bare TiN(100) slab, tricarbonyl(1,3-cyclohexadiene)ruthenium adsorbed on a full inhibitor layer of pyridine (bound by pyridine → C5H4N* + ½ H2; 4.5 per nm²), 1.78 nm² cell, gas at 10 Pa / transition-state theory on optB88-vdW//r2SCAN+rVV10 (remark: not checked against measurements; its electronic state is in doubt; with estimated vibrations) / log10 θ$_{eq}$ of the intact molecule at 250 °C, neglecting reactions -8.5
gaseous CF3COOH, name: trifluoroacetic acid / CCSD(T)//ωB97X-D3(BJ) (remark: the ion is at best metastable) / adiabatic electron affinity -0.07 eV
the reaction CHC* → CH* + C* on Si-terminated HfSi(210) (axes b < c < a) / RPBE//rev-vdW-DF2 (remark: the surface itself rearranges) / activation energy from the adsorbed reactant 1.77 eV
first intermediate in the aqueous cleavage of the Si-O bond of Si(OSiH3)(OH)2-OSiH3 (a cluster model of SiO2) by water (helped by F⁻), 3 further explicit waters, etchant at 1 mol/L, associative path; at this point: adduct / ωB97M-V/SMD//B3LYP-D4 / Si–O(leaving group) Wiberg bond index 0.68 / net atomic charge of the silicon centre from intrinsic atomic orbitals 1.87 e / IAO charge q(O) of the leaving atom -1.02 e
perovskite SrTiO3 with 2 In for Ti and 1 O vacancy in 4 formula units, lowest arrangement found, stress-free, space group Cm / HSE06 on r2SCAN+rVV10 geometries (remark: not checked against measurements) / computed band gap E$_g$ 4.28 eV
gas-phase oxygen transfer Ir(MeCp) + N2O → IrO(MeCp) + N2 / PBE0-D3(BJ)//ωB97X-D3(BJ) (remark: the same calculation in ωB97M-V missed its lab check on activation energies; strong spin-orbit coupling is left out) / ΔH‡ (298 K, triplet path, vs. separated reactants) -119.9 kJ/mol
wurtzite Zn$_{0.67}$Mg$_{0.33}$O with germanium substituted on 2.08% of cation sites and a compensating cation-vacancy concentration of 2.08% of cation sites, stress-free, one quasi-random Zn30Mg16GeO48 cell / r²SCAN (remark: the same calculation in r2SCAN+rVV10 missed its lab check) / basal-plane high-frequency permittivity ε$_∞$,11, 3 ∥ c 3.60 / optical dielectric constant along the c-axis 3.66
H-type WSe$_2$/MoSe$_2$ heterobilayer with AbA/CbC stacking (bottom/top), sites lettered from the bottom, anions in capitals, strained to a common lattice, in an applied vertical field D/ε0, positive upward, atoms held fixed / r2SCAN+rVV10 (remark: not checked against measurements) / computed E$_g$ at -2 V/nm 1.155 eV / computed E$_g$ at -1 V/nm 1.265 eV / computed E$_g$ at -0.4 V/nm 1.319 eV / computed E$_g$ at 0 V/nm 1.347 eV / computed E$_g$ at 0.4 V/nm 1.374 eV / computed E$_g$ at 1 V/nm 1.411 eV